Calculated properties

Task: estimate the HSE result for a sheet of CoNiBr4.
Answer: magnetization M 0.83 μB per atom

Task: estimate the GGA-PBEsol result for La2MoN2O2 (P-6m2) (P = 10 GPa) (remark: doubtful).
Answer: magnetization M 0.16 μB per atom

Q: What does GGA-PBE give for CoMn2O3 (P-3m1)?
A: The magnetization M is 1.90 μB per atom.

Q: What does DFT-LDA give for grattarolaite (Fe3PO7) (R3m) (-2.4% biaxial strain in the (0001) plane) (remark: not the ground state)?
A: The magnetization M is 1.36 μB per atom.

Task: estimate the GGA-PBEsol result for Co2Ni2Pt (R3m) (biaxially strained by +1.2% in the (11-20) plane).
Answer: magnetization M 0.98 μB per atom

Task: estimate the GGA-PBE result for cobalt monogermanide (CoGe) (R-3m).
Answer: magnetization M 0.14 μB per atom

Q: What does GGA-PBEsol give for Co5Ir (Amm2) (P = 1.5 GPa)?
A: The magnetization M is 1.35 μB per atom.

Q: What does r²SCAN give for AuO2V (R-3m)?
A: The magnetization M is 0.27 μB per atom.

Task: estimate the GGA-PBEsol result for AuCo3 (Pm-3m) (uniaxially strained by +4.5% along [111], zero transverse strain).
Answer: magnetization M 1.35 μB per atom

Q: What does GGA-PBE give for Cd8Co4Hf (I4/mmm)?
A: The magnetization M is 0.43 μB per atom.

Q: What does GGA-PBE give for CuO6Pb2Te (I4/m)?
A: The magnetization M is 0.10 μB per atom.

Q: What does GGA-PBEsol give for AsMnNa (P4/nmm) (under +6.75% shear between [110] and [001])?
A: The magnetization M is 0.00 μB per atom.

Task: estimate the revTPSS result for CoMo (Pm-3m) (lattice fixed to that of WMo).
Answer: magnetization M 1.24 μB per atom

Task: estimate the WC result for FePtPd2 (Fm-3m) (at 8 GPa).
Answer: magnetization M 0.94 μB per atom

Q: What does WC give for hcp Co (P63/mmc)?
A: The magnetization M is 1.59 μB per atom.
Experiment gives Co (P63/mmc) a saturation moment per atom of 1.715 μB (hexagonal, near 0 K).

Q: What does GGA-PBE give for ErSeTeTl (R3m)?
A: The magnetization M is 0.69 μB per atom.